DFT results

α-SnO (P4/nmm), sheet, 2 layers; PBE+D3(BJ); VBM depth below vacuum 4.54 eV; vs experimental value: SnO (P4/nmm): ionisation energy 4.65 eV (film, p-type, measured in air, photoelectron spectroscopy in air)
ordered Si0.5Sn0.5 (P6_3mc), (10-10) face, 7.3 Å film with H-terminated surfaces; HSE06@PBE; VBM depth below vacuum 4.89 eV
AuInTe2 (R3m), (11-20) face, 6.9 Å thick film; PBE; VBM depth below vacuum 4.77 eV
cubic BaCl2 (Fm-3m), (111) surface, 17.1 Å film; PBEsol; VBM depth below vacuum 7.14 eV
NaNbO3 (R3c), (11-20) face, 8.2 Å thick film; PBE; VBM depth below vacuum 7.07 eV
InSe (R3m), nanosheet, layer count 1; optB88-vdW; VBM depth below vacuum 6.21 eV
rock-salt PbSe (Fm-3m), (001) face, 9.3 Å thick film; WC; VBM depth below vacuum 4.54 eV
trigonal Te, (0001) face, 11.9 Å thick film; PBEsol; VBM depth below vacuum 5.22 eV; vs experimental value: Te (P3121): ionisation energy 4.9 eV (sum of gap and electron affinity)
ordered GaTe0.5Se0.5 (P6_3mc), nanosheet, layer count 1; HSE06@PBE (remark: doubtful); VBM depth below vacuum 5.82 eV
ZnHgSeTe (R3m), (11-20) surface, 6.4 Å film; PBEsol; VBM depth below vacuum 5.28 eV
ordered GeS0.2Te0.8 (Cm), (010) face, 8.2 Å thick film; r2SCAN; VBM depth below vacuum 4.78 eV
NaSbTe2 (P3m1), (11-20) face, 7.8 Å thick film; PBEsol (remark: doubtful: the cells may differ in a second way, such as a distortion that only some of them made, so their differences needn't come from the stated change); VBM depth below vacuum 5.11 eV
BN (Fmm2), nanosheet, number of layers: 3; rev-vdW-DF2; VBM depth below vacuum 5.88 eV
PbCaH4 (Pmn2_1), (100) face, 9.0 Å thick film; PBE; VBM depth below vacuum 3.15 eV
MnSbS2Br (C2/m), (010) face, 5.7 Å thick film; PBEsol; VBM depth below vacuum 4.57 eV
MgS, (001) film, about 10 Å thick, with Cd for the outermost Mg; PBE+D3(BJ); VBM depth below vacuum 4.77 eV
CsBiF6 (R-3), (11-20) face, 8.2 Å thick film; HSE06@PBE; VBM depth below vacuum 11.50 eV
AlTaO4 (C2/m), (100) face, 11.6 Å thick film; r2SCAN; VBM depth below vacuum 7.92 eV
ilmenite KSbO3, (11-20) face, 11.0 Å thick film; PBE+D3(BJ); VBM depth below vacuum 6.12 eV
rock-salt BaSe (Fm-3m), (001) face, 6.6 Å thick film; PBE+rVV10L; VBM depth below vacuum 4.18 eV; vs experimental value: BaSe (cubic, Fm-3m): ionisation energy 4.7 eV (298 K, photoelectric threshold)
ordered Ga0.2Al0.8P0.6As0.4 (Imm2), (100) face, 4.0 Å thick film; PBE; VBM depth below vacuum 5.78 eV
3R-MoSSe, nanosheet, number of layers: 2; optB86b-vdW (remark: doubtful); VBM depth below vacuum 5.91 eV
Sb2S3 (C2/m), nanosheet, number of layers: 2; HSE06@PBE; VBM depth below vacuum 6.25 eV
MgHgZnS3 (P3m1), (11-20) face, 6.0 Å thick film; HSE06@PBE; VBM depth below vacuum 6.62 eV
α-PbO2-type GeO2, (001) face, 4.8 Å thick film; PBE0@PBE; VBM depth below vacuum 9.50 eV
ordered In0.5Al0.5As0.5Sb0.5 (R3m), (11-20) face, 8.8 Å thick film; PBE; VBM depth below vacuum 4.93 eV
CdSiO3 (C2/m), (100) face, 20.2 Å thick film; PBE; VBM depth below vacuum 6.95 eV
CsCd4P3 (R-3m), (11-20) face, 6.5 Å thick film; r2SCAN; VBM depth below vacuum 4.21 eV
Ga5As2Sb3 (Imm2), (100) surface, 4.2 Å film; WC; VBM depth below vacuum 4.91 eV
LiCl, (110) film, about 7 Å thick; PBE; VBM depth below vacuum 6.85 eV
GaAlP2 (P3m1), (11-20) surface, 3.9 Å film; PBE0@PBE; VBM depth below vacuum 6.74 eV
wurtzite BeO (P63mc), (11-20) surface, 13.5 Å film; PBE; VBM depth below vacuum 7.13 eV